{"formula": "WTa2ZrC4", "sg": "Cmmm, orthorhombic", "xc": "DFT (PBE)", "density of states within about 0.2 eV of the Fermi level [states/eV per atom]": 0.307}
{"formula": "delta-NbN", "xc": "WC", "density of states within about 0.2 eV of the Fermi level [states/eV per atom]": 0.472}
{"formula": "HfMoS4", "sg": "Cmmm, orthorhombic", "xc": "SCAN", "density of states within about 0.2 eV of the Fermi level [states/eV per atom]": 0.773}
{"formula": "HS", "sg": "F-43m, cubic", "xc": "r2SCAN meta-GGA", "density of states within about 0.2 eV of the Fermi level [states/eV per atom]": 0.494, "mean Fermi velocity [10⁵ m/s]": 6.844}